Computed values

## TaSbO4 (C2/c)
hybrid DFT (HSE06) results
ΔH_f: -2.3 eV per atom

## ordered PdBr0.5Cl1.5 (P1)
hybrid DFT (HSE06) results
computed energy gap: 1.9 eV

## GaKSbH (P3m1)
DFT (r2SCAN) results
magnetic moment: 0.0 μB/atom

## PdK2C2 (Immm), gap: HSE06, wavelength: 589, thickness: 500
r2SCAN with independent particles and HSE06's gap, where absorption reaches 1 per μm results
threshold energy hν for an absorption coefficient of 1 per micron: 2.11 eV

## In4Hg7 (P4/mmm)
DFT (r2SCAN) results
ΔH_f: 0.0 eV per atom

## Zn6Lu3K2Ge4 (P-3m1)
DFT (r2SCAN) results
magnetic moment: 0.0 μB/atom

## H3OGeCl3 (R3)
the Bethe-Salpeter equation (on r2SCAN's bands) results
BSE binding energy of the lowest singlet exciton: 0.914 eV
energy offset ΔE of the lowest optically bright exciton from the lowest singlet state: 0.000 meV
total oscillator strength of the first bright excitonic transition: 3.14 per nm³
E(S_1) − E(T_1): 874.2 meV

## HfBaN2 (P4/nmm)
r2SCAN+rVV10 results
computed Kane energy E_P of the lowest direct interband transition: 2.20 eV

## CsLi4Cl5 (Pmc21)
hybrid DFT (HSE06) results
computed smallest direct gap: 6.75 eV

## Pd4AgCdP (P4/mmm)
DFT-PBEsol results
crystal density: 10.42 g/cc
total density of states (TDOS) at E_F: 0.20 per eV per atom

## Co3ScB2 (P6/mmm), spin-unpolarized
DFT (r2SCAN) results
computed energy gap: 0.0 eV

## BiAsO4 (I41/a)
DD-r2SCANH with spin-orbit coupling results
difference between the lowest direct and fundamental band gaps (E_dir − E_g) in DD-r2SCANH: 0.15 eV